Q: What does HISS give for a (110)-oriented slab of Ge3Ti2Zn (~8 Å thick, indexed on the ordered crystal's axes)?
A: The computed band gap is 0.00 eV.